DFT results

Compound, System, Theory, Remark, Harmonic vibrational wavenumber ν̃ [cm⁻¹]
clean Si(001)-(2×1) surface, "band of the wag of SbH2 bonded to Si (one mode per cell) at the reacting site after the step SbH3(g) → SbH2* + H* (at the two atoms of one dimer (bare Si and bare Si)), simulation cell of 2.4 nm²", GGA-PBEsol, the product may have lower forms, 481